Calculated properties

At the r2SCAN+rVV10 level, RhSbS4 (space group C2/m) shows a bulk modulus of 44 GPa. At the DFT-r2SCAN level, NpGdO4 (space group P4/mmm) shows a bulk modulus of 203 GPa.